crystal & symmetry & case & theory & E_strained − E_unstrained [meV atom⁻¹] & uniaxial normal stress (compression negative) [GPa] \\
\hline
TlVF8 & Amm2 & uniaxially strained by +2% along [001] & GGA-PBEsol & 0.281 & 0.548 \\